optB86b-vdW run on HfTiNiSi3 [Amm2], (010) surface, 7.4 Å film (remark: doubtful: it includes the strain energy of another functional's geometry) finished: specific surface energy = 1.95 J m⁻²
LDA run on TiTaNbIr [F4̄3m, cubic], (110) facet, slab thickness = 13.4 Å finished: calculated band gap = 0.00 eV
PBEsol run on ordered HgSn₂Te₀.₅S₀.₅Se₂ [Cmmm, orthorhombic] finished: mean atomic volume = 25.4 A^3/atom
PBEsol run on Mg₃CdZn₂Te₆ [Cm, monoclinic] finished: mean atomic volume = 31.7 A^3/atom
r²SCAN-L run on Ta₂NbVN₄ [Pmm2, orthorhombic], neutral niobium-on-vanadium antisite defect (Nb_V), 32-site supercell, all Δμ = 0 relative to the elemental phases (remark: doubtful: it includes the strain energy of another functional's geometry) finished: E_f = -0.08 eV
r²SCAN+rVV10 run on Ga₂GeO₅ [C2/c, monoclinic] (remark: doubtful: it includes the strain energy of another functional's geometry) finished: E_form = -2.00 eV per atom
PBEsol run on NaTlS₃ [Cm, monoclinic], chlorine at the sulfur position (Cl_S) (next to 2 S), on 1 of 18 sublattice sites finished: substitution energy E_sub = -0.69 eV
AM05 run on Ni₅Ge [Cmme, orthorhombic], (110) facet, slab thickness = 6.0 Å (remark: doubtful: it includes the strain energy of another functional's geometry) finished: specific surface energy = 2.25 J m⁻²
PBEsol+D3(BJ)-ATM run on PuAl2 [Fd-3m], Hf substituting for Pu, 1 in 16 finished: substitution energy E_sub = 0.09 eV
HSE06 run on TiSiC₂ [P3m1, trigonal], (112̄0) facet, slab thickness = 4.9 Å finished: ionization potential = 4.56 eV
r²SCAN-L run on Ca5Ag3 [Fmmm], neutral Ca-on-Ag antisite (9-fold site), 32-atom cell finished: electronic density of states near the Fermi level (within about 0.4 eV) = 0.762 states/eV per atom
r²SCAN+D3(BJ) run on Pt3SeS5 [Cm] finished: mean atomic volume = 19.0 A^3/atom
rVV10 run on SrH₄O₂Cl₂ [C2/c, monoclinic], selenium at the chlorine position (Se_Cl), on 1 of 8 sublattice sites finished: net magnetic moment of the simulation cell (spin only) = 1 Bohr magnetons, largest local magnetic moment (spin contribution) = 0.418 Bohr magnetons
PBEsol run on Cu₃Sn [P6₃/mmc, hexagonal], (0001) facet, slab thickness = 6.4 Å finished: work function = 4.65 eV
PBEsol run on ordered ZnSe₀.₄Te₀.₆ [Imm2, orthorhombic] finished: mean atomic volume = 25.6 A^3/atom
HSE12s run on Zr₄GaSnN₂ [P6̄m2, hexagonal], neutral tin-site vacancy (V_Sn), cell size N_atoms = 32 finished: electronic density of states near the Fermi level (within about 0.4 eV) = 0.373 states/eV per atom